DFT results

## PbNi2GeO6 [R3]
r²SCAN+U results
field gradient Vzz (Pb): 15.1 ×10²¹ V/m²
field gradient's asymmetry (Pb): 0.00
field gradient Vzz (Ge): 2.41 ×10²¹ V/m²
field gradient's asymmetry (Ge): 0.00
quadrupole coupling size (Ge): 11.4 MHz
highest NQR line (Ge): 1.90 MHz

## ordered Zr0.5Ti2.5Nb [Fmm2]
r2SCAN meta-GGA results
field gradient Vzz (Zr): -6.40 ×10²¹ V/m²
field gradient's asymmetry (Zr): 0.74
quadrupole coupling size (Zr): 27.3 MHz
highest NQR line (Zr): 7.52 MHz
field gradient Vzz (Nb): 6.02 ×10²¹ V/m²
field gradient's asymmetry (Nb): 0.15

## Ca(BF4)3 [P63/m]
r2SCAN meta-GGA results
field gradient Vzz (Ca): -0.47 ×10²¹ V/m²
field gradient's asymmetry (Ca): 0.00
quadrupole coupling size (Ca): 0.462 MHz
highest NQR line (Ca): 0.099 MHz
field gradient Vzz (B): -0.30 ×10²¹ V/m²
field gradient's asymmetry (B): 0.58

## NbVCu2Si4 [P4mm]
r2SCAN meta-GGA results
field gradient Vzz (Nb): -1.90 ×10²¹ V/m²
field gradient's asymmetry (Nb): 0.00
quadrupole coupling size (Nb): 14.7 MHz
highest NQR line (Nb): 2.45 MHz
field gradient Vzz (V): -2.85 ×10²¹ V/m²
field gradient's asymmetry (V): 0.00

## K3Ce2ThSe6 [C2/m]
r²SCAN+rVV10 results
field gradient Vzz (Th): 5.04 ×10²¹ V/m²
field gradient's asymmetry (Th): 0.01
quadrupole coupling size (Th): 379 MHz
highest NQR line (Th): 114 MHz

## Sc10Ge3Si3 [P-62m]
r2SCAN meta-GGA results
field gradient Vzz (Ge): 8.49 ×10²¹ V/m²
field gradient's asymmetry (Ge): 0.04
quadrupole coupling size (Ge): 40.2 MHz
highest NQR line (Ge): 6.70 MHz
field gradient Vzz (Si): 3.14 ×10²¹ V/m²
field gradient's asymmetry (Si): 0.09

## La2CuZnAs2O2 [P-4m2]
r2SCAN meta-GGA results
field gradient Vzz (As): -8.88 ×10²¹ V/m²
field gradient's asymmetry (As): 0.27
quadrupole coupling size (As): 66.8 MHz
highest NQR line (As): 33.8 MHz

## La8Sb5Te [I-4]
r²SCAN+rVV10 results
field gradient Vzz (Te): 7.47 ×10²¹ V/m²
field gradient's asymmetry (Te): 0.00